Computed values

crystal; symmetry; case; method; remark; result
c-boron nitride; -; Snᵢ diffusion, path: the lowest for long-range travel, charge +2; DFT (r2SCAN); "a rival form or path lies close; not checked against measurements"; "migration volume (positive if pressure raises the barrier) 1.6 Å3; dE_m/dε for in-plane biaxial strain, (001) plane (ε > 0 in tension, min. over orientations) -148 meV/%; highest slope of migration energy vs. tensile biaxial strain in the (001) plane among hop orientations -4 meV/%; minimum strain derivative of the migration barrier over orientations, uniaxial stress along [110] (tensile strain positive) -406 meV/%; maximum strain derivative of the migration barrier over orientations, uniaxial stress along [110] (tensile strain positive) 377 meV/%"
hexagonal lanthanum sesquioxide; -; vacancy-assisted diffusion of substitutional calcium on lanthanum sites, path: the lowest for long-range travel within one plane, charge -4; DFT (PBEsol); "the pair may not be bound; a rival form or path lies close; not checked against measurements"; "migration volume (positive if pressure raises the barrier) 9.6 Å3; strain derivative of the migration barrier for biaxial strain in the (001) plane (tensile positive) -85 meV/%; minimum strain derivative of the migration barrier over orientations, uniaxial stress along [100] (tensile strain positive) -97 meV/%; maximum strain derivative of the migration barrier over orientations, uniaxial stress along [100] (tensile strain positive) 129 meV/%"
theta-Al2O3; C2/m; N migration by the interstitial mechanism, path: the lowest for long-range travel along one line, charge -3; DFT (r2SCAN); "a rival form or path lies close; not checked against measurements"; "migration volume (positive if pressure raises the barrier) -4.4 Å3; strain derivative of the migration barrier for biaxial strain in the (001) plane (tensile positive) 116 meV/%; strain derivative of the migration barrier for uniaxial stress along [100] (tensile strain positive) 146 meV/%"
rutile SnO2; P42/mnm; N migration by the interstitial mechanism, path: the lowest for long-range travel along one line, charge +1; DFT (PBEsol); "a change of spin could lower the barrier; a rival form or path lies close; not checked against measurements"; migration volume (positive if pressure raises the barrier) -3.4 Å3